Simulation summary

According to PBE, a neutral Ni-on-Sb antisite defect in schafarzikite-type NiSb2O4 (28-atom cell) (remark: not the ground state; doubtful) has an average outward movement of the atoms coordinating the defect site of 0.010 Å and a largest displacement magnitude among host-lattice atoms of 0.225 Å. According to PBEsol, a neutral Se monovacancy in Sn2SeTe in R-3m, no. 166 (28-atom cell) has an average outward movement of the atoms coordinating the defect site of -0.225 Å and a largest displacement magnitude among host-lattice atoms of 0.258 Å. According to PBEsol, a neutral Mo-on-W antisite defect in WMoN2 in P63/mmc, no. 194 (32-atom cell) has an average outward movement of the atoms coordinating the defect site of 0.007 Å and a largest displacement magnitude among host-lattice atoms of 0.009 Å. According to PBEsol, a neutral Sn monovacancy (site 1 of 2) in Li3Ag3Sn2 in Pmm2, no. 25 (under -1% of biaxial strain in the (001) plane (on the ordered crystal's own axes), 32-atom cell) has an average outward movement of the atoms coordinating the defect site of -0.024 Å and a largest displacement magnitude among host-lattice atoms of 0.161 Å. According to PBEsol, a neutral Co-on-Al antisite defect (10-fold site) in RuCoAl4 in R-3m, no. 166 (24-atom cell) has an average outward movement of the atoms coordinating the defect site of -0.042 Å and a largest displacement magnitude among host-lattice atoms of 0.192 Å. According to PBEsol, a neutral monovacancy in β-Co (27-atom cell) has an average outward movement of the atoms coordinating the defect site of -0.006 Å and a largest displacement magnitude among host-lattice atoms of 0.008 Å. At the r²SCAN level, a neutral Te monovacancy in Cd3ZnTe4 in P-43m, no. 215 (32-atom cell) shows an average outward movement of the atoms coordinating the defect site of -0.370 Å and a largest displacement magnitude among host-lattice atoms of 0.779 Å. At the PBEsol level, a neutral Ag monovacancy (site 5 of 5) in Ag4In in P-6m2, no. 187 (40-atom cell) shows an average outward movement of the atoms coordinating the defect site of -0.029 Å and a largest displacement magnitude among host-lattice atoms of 0.059 Å. At the r²SCAN level, a neutral Si-on-Ge antisite defect (site 6 of 6) in SnSi5Ge6 in Pm, no. 6 (24-atom cell) shows an average outward movement of the atoms coordinating the defect site of -0.029 Å and a largest displacement magnitude among host-lattice atoms of 0.032 Å. According to r²SCAN, a neutral Na monovacancy in NaSb2 in Fd-3m, no. 227 (48-atom cell) (remark: doubtful: the cell's symmetry or starting geometry may have kept it from a lower structure) has an average outward movement of the atoms coordinating the defect site of -0.119 Å and a largest displacement magnitude among host-lattice atoms of 0.825 Å. At the r²SCAN level, a neutral Hf-on-Zr antisite defect in HfZrN2 in R-3m, no. 166 (28-atom cell) shows an average outward movement of the atoms coordinating the defect site of -0.051 Å and a largest displacement magnitude among host-lattice atoms of 0.051 Å. According to r²SCAN, a neutral Ti monovacancy in BaCaTi2O6 in Amm2, no. 38 (30-atom cell) has an average outward movement of the atoms coordinating the defect site of -0.131 Å and a largest displacement magnitude among host-lattice atoms of 1.427 Å. At the PBE level, a neutral Ge-on-Si antisite defect (next to 1 Ge and 3 Si) in Si2GeSn in P3m1, no. 156 (36-atom cell) shows an average outward movement of the atoms coordinating the defect site of 0.051 Å and a largest displacement magnitude among host-lattice atoms of 0.051 Å. According to rev-vdW-DF2, a neutral S-on-Se antisite defect (site 1 of 2) in Ge4SSe2Te in Pm, no. 6 (32-atom cell) has an average outward movement of the atoms coordinating the defect site of -0.089 Å and a largest displacement magnitude among host-lattice atoms of 0.108 Å. At the LDA level, a neutral C vacancy (next to 2 Nb and 3 Ta) in TaNbC2 in P-6m2 (32-atom cell) shows an average outward movement of the atoms coordinating the defect site of 0.002 Å and a largest displacement magnitude among host-lattice atoms of 0.098 Å. At the PBE level, a neutral Ni monovacancy in Ni2AsSb in P-6m2, no. 187 (32-atom cell) shows an average outward movement of the atoms coordinating the defect site of -0.039 Å and a largest displacement magnitude among host-lattice atoms of 0.196 Å. At the r²SCAN level, a neutral Ge monovacancy in SnGeO4 in Pnc2, no. 30 (24-atom cell) shows an average outward movement of the atoms coordinating the defect site of 0.088 Å and a largest displacement magnitude among host-lattice atoms of 0.273 Å. According to PBE+D3(BJ), a neutral W monovacancy (next to 6 S) in TaW3S4Se4 in P3m1, no. 156 (36-atom cell) has an average outward movement of the atoms coordinating the defect site of 0.039 Å and a largest displacement magnitude among host-lattice atoms of 0.299 Å. According to LDA, a neutral Zn monovacancy (site 3 of 3) in Mg3Zn5O8 in Amm2, no. 38 (32-atom cell) has an average outward movement of the atoms coordinating the defect site of 0.188 Å and a largest displacement magnitude among host-lattice atoms of 0.199 Å. At the PBE+D3(BJ) level, a neutral Te monovacancy in InTe in P63/mmc, no. 194 (32-atom cell) shows an average outward movement of the atoms coordinating the defect site of -0.349 Å and a largest displacement magnitude among host-lattice atoms of 0.361 Å. At the PBE level, a neutral Cl-on-Br antisite defect in Li2ClBr in P4/mmm, no. 123 (32-atom cell) shows an average outward movement of the atoms coordinating the defect site of -0.075 Å and a largest displacement magnitude among host-lattice atoms of 0.077 Å. According to PBEsol, a neutral Al-on-Cu antisite defect (13-fold site) in Ag2Cu2Al in I4mm, no. 107 (25-atom cell) has an average outward movement of the atoms coordinating the defect site of 0.012 Å and a largest displacement magnitude among host-lattice atoms of 0.073 Å. At the LDA level, a neutral Ti monovacancy in Ti2InN in P63/mmc, no. 194 (32-atom cell) shows an average outward movement of the atoms coordinating the defect site of 0.075 Å and a largest displacement magnitude among host-lattice atoms of 0.085 Å. According to r²SCAN, a neutral Te monovacancy in wurtzite MgTe (36-atom cell) has an average outward movement of the atoms coordinating the defect site of -0.352 Å and a largest displacement magnitude among host-lattice atoms of 0.465 Å. According to PBE, a neutral Zn-on-La antisite defect in ZnLa2TiO6 in R-3, no. 148 (30-atom cell) has an average outward movement of the atoms coordinating the defect site of -0.317 Å and a largest displacement magnitude among host-lattice atoms of 0.322 Å. At the r²SCAN level, a neutral Y monovacancy in Na3CaYSe4 in P-43m, no. 215 (36-atom cell) shows an average outward movement of the atoms coordinating the defect site of 0.577 Å and a largest displacement magnitude among host-lattice atoms of 0.577 Å. According to r²SCAN, a neutral Pt monovacancy in Ti4PdPt3Ge4 in P-43m, no. 215 (24-atom cell) has an average outward movement of the atoms coordinating the defect site of -0.141 Å and a largest displacement magnitude among host-lattice atoms of 0.214 Å. At the LDA level, a neutral In monovacancy in Ti4InAlC2 in P-6m2, no. 187 (32-atom cell) shows an average outward movement of the atoms coordinating the defect site of 0.003 Å and a largest displacement magnitude among host-lattice atoms of 0.025 Å. At the r²SCAN level, a neutral Si vacancy in chalcopyrite MgSiN2 in I-42d (32-atom cell) shows an average outward movement of the atoms coordinating the defect site of 0.330 Å and a largest displacement magnitude among host-lattice atoms of 0.338 Å. According to PBEsol, a neutral Li monovacancy in LiHg3 in P63/mmc, no. 194 (under +1.2% of biaxial strain in the (0001) plane, 24-atom cell) has an average outward movement of the atoms coordinating the defect site of -0.032 Å and a largest displacement magnitude among host-lattice atoms of 0.054 Å. According to PBEsol, a neutral Al-on-Si antisite defect in SiAl7 in P4/mmm, no. 123 (32-atom cell) has an average outward movement of the atoms coordinating the defect site of 0.017 Å and a largest displacement magnitude among host-lattice atoms of 0.035 Å. At the PBEsol level, a neutral In monovacancy in Cu2InScO4 in P-3m1, no. 164 (32-atom cell) shows an average outward movement of the atoms coordinating the defect site of 0.181 Å and a largest displacement magnitude among host-lattice atoms of 0.302 Å.